Calculated properties

Calculations on orthorhombic Ti6Nb3Fe2Co in Cmmm with AM05 yield a DOS near EF (about ±0.4 eV) of 0.965 states/eV per atom, a spin polarization P close to the Fermi level of 1.53 % and a largest single-site spin moment (m_max) of 0.210 μB.
Calculations on tetragonal BePbSb2 in I-42d with DFT-HSE06 (remark: doubtful: it includes the strain energy of another functional's geometry) yield a heat of formation of 0.06 eV atom⁻¹.
Calculations on Al_{Si} in tetragonal CoPdSi in P4/nmm (1/8 substitution) with PBEsol+DMFT yield a maximum PM-phase persistent d-shell moment of 0.459 μB and a maximum short-time (τ = 0) d-shell moment of 1.421 μB.
Calculations on a (001)-oriented surface of triclinic KHSeO3 in P-1 (t_film = 11.7 Å) with MACE-MPA-0 (machine-learned potential) yield a surface energy γ of 0.09 J m-2.
Calculations on tetragonal Ca2ScAg3 in P4/mmm with DFT-r2SCAN yield a heat of formation of -0.27 eV atom⁻¹.
With r2SCAN+SOC, we obtain for Ga_{B} in cubic Sc2Ni6B in Fm-3m (1/4 substitution) (remark: doubtful: it includes the strain energy of another functional's geometry) a ΔE_sub of 1.45 eV.
With DFT-r2SCAN, we obtain for a (110)-oriented surface of tetragonal NiAu4 in I4/m (t_film = 13.4 Å) an average distance from each atom to its closest neighbor of 2.720 Å, a distance between the top and bottom atomic planes of the slab of 12.24 Å and a shortest interatomic distance d_min of 2.641 Å.
With DFT-PBEsol, we obtain for neutral V_{Ni} (next to 2 Co, 8 Cu and 2 Ni) in tetragonal CoNi3Cu4 in P-4m2 (supercell of 32 atoms) a DOS near EF (about ±0.4 eV) of 1.081 states/eV per atom, a spin polarization P close to the Fermi level of -53.86 %, a total spin moment ms of the cell of 10.65 μB and a largest single-site spin moment (m_max) of 1.627 μB.
Calculations on MnRh3Al4 in P4/mmm with SOGGA yield a DOS near EF (about ±0.4 eV) of 0.419 states/eV per atom, a spin polarization P close to the Fermi level of -44.03 % and a largest single-site spin moment (m_max) of 1.672 μB.
Calculations on a (101)-oriented surface of tetragonal Zr4PtSi in P4/mcc (t_film = 8.3 Å) with DFT-HSE06 (remark: doubtful: it includes the strain energy of another functional's geometry) yield a surface energy γ of 1.91 J m-2.
With DFT (LDA), we obtain for S substituting for Te (site 1 of 5) in MgCd5SeTe5 in Pm (1 in 10) (remark: doubtful: it includes the strain energy of another functional's geometry) a ΔE_sub of -0.49 eV.
Calculations on tetragonal TiPt3 in I4/mmm with DFT-r2SCAN yield a DOS near EF (about ±0.2 eV) of 0.536 states/eV per atom and an average Fermi velocity of 3.789 10⁵ m/s.
Calculations on a (110)-oriented surface of wolframite-type ScTaO4 (t_film = 3.7 Å) with HSE03 yield a computed electronic band gap of 5.06 eV.
Calculations on neutral In_{Co} in trigonal Zr3Co2In3 in P31m (supercell of 24 atoms) with DFT-r2SCAN yield a mean outward displacement of first-shell atoms from the defect site of 0.143 Å and a displacement d_max of the most displaced host atom of 0.251 Å.
Calculations on a (11-20)-oriented surface of rhombohedral Eu2PI in R-3m (t_film = 6.4 Å) with DFT-PBEsol yield a surface energy γ of 0.84 J m-2.
Calculations on a sheet of W2STe3 in Pm (1 layer) with r2SCAN+D3(BJ) (remark: doubtful) yield a work function φ of 5.00 eV.